Simulation summary

WNi6Ga (P4/mmm) | OFR2 | density of states within about 0.4 eV of the Fermi level 0.752 states/eV per atom